first transition state in the aqueous cleavage of the Si-O bond of Si(OSiH3)3-OSiH3 (a cluster model of SiO2) by acid hydrolysis with H3O⁺, 3 further explicit waters, etchant at 1 mol/L, associative path; at this point: Si-O forms by ωB97M-V/SMD//B3LYP-D4 (remark: the vibrations don't confirm a saddle) => Si-O Wiberg bond order (bond to the leaving group) 0.56, intrinsic atomic orbital charge on the central Si 1.88 e, intrinsic atomic orbital charge on the leaving O -0.97 e, Si-O Wiberg bond order (forming bond) 0.28
second transition state in the aqueous cleavage of the Si-O bond of SiF-O at a corner of the cube Si8O12, whose other corners bear H (a cluster model of SiO2) by H3PO4, 3 further explicit waters, etchant at 1 mol/L, associative path; at this point: Si-O breaks and H transfer by ωB97M-V/SMD//B3LYP-D4 => Si-O Wiberg bond order (bond to the leaving group) 0.37, intrinsic atomic orbital charge on the central Si 1.93 e, intrinsic atomic orbital charge on the leaving O -0.89 e
second transition state in the aqueous cleavage of the Si-O bond of Si(NHSiH3)2(OH)-OSiH3 (a cluster model of silicon oxynitride) by water, 3 further explicit waters, in pure water, associative path; at this point: Si-O breaks and H transfer by ωB97M-V/SMD//B3LYP-D4 => Si-O Wiberg bond order (bond to the leaving group) 0.37, intrinsic atomic orbital charge on the central Si 1.77 e, intrinsic atomic orbital charge on the leaving O -0.93 e
aqueous Si(CH2Cl)(OH)2-OSiH3, before any attack on the bond shown by the dash by ωB97M-V/SMD//B3LYP-D4 => Si-O Wiberg bond order (bond to the leaving group) 0.73, intrinsic atomic orbital charge on the central Si 1.87 e, intrinsic atomic orbital charge on the leaving O -1.02 e, HOMO energy -10.372 eV, LUMO energy (may be a diffuse state) 0.676 eV
second transition state in the aqueous cleavage of the Si-O bond of SiF3-OSi(OH)3 (a cluster model of SiO2) by water (helped by H2PO4⁻), 3 further explicit waters, etchant at 1 mol/L, associative path; at this point: H transfer by ωB97M-V/SMD//B3LYP-D4 => Si-O Wiberg bond order (bond to the leaving group) 0.69, intrinsic atomic orbital charge on the central Si 2.03 e, intrinsic atomic orbital charge on the leaving O -1.03 e
first transition structure for hydrolytic Si–O bond scission aided by NH3 in Si(OH)3-OSi(OH)3 (a molecular model of SiO2) in aqueous medium, 3 further explicit waters, etchant at 1 mol/L, associative path; at this point: Si-O forms and H transfer by ωB97M-V/SMD//B3LYP-D4 => Si-O Wiberg bond order (bond to the leaving group) 0.67, intrinsic atomic orbital charge on the central Si 1.89 e, intrinsic atomic orbital charge on the leaving O -1.02 e, Si-O Wiberg bond order (forming bond) 0.32
the first intermediate in the aqueous cleavage of the Si-O bond of SiF3-OSO2OH (a cluster model of SiO2 in sulfuric acid) by water, 3 further explicit waters, in pure water, associative path; at this point: adduct by ωB97M-V/SMD//B3LYP-D4 => Si-O Wiberg bond order (bond to the leaving group) 0.66, intrinsic atomic orbital charge on the central Si 2.05 e, intrinsic atomic orbital charge on the leaving O -0.97 e
third intermediate in the aqueous cleavage of the Si-O bond of Si(OSiH3)F2-OSiH3 (a cluster model of SiO2) by water (helped by H2PO4⁻), 3 further explicit waters, etchant at 1 mol/L, associative path; at this point: adduct by ωB97M-V/SMD//B3LYP-D4 => Si-O Wiberg bond order (bond to the leaving group) 0.38, intrinsic atomic orbital charge on the central Si 1.97 e, intrinsic atomic orbital charge on the leaving O -0.86 e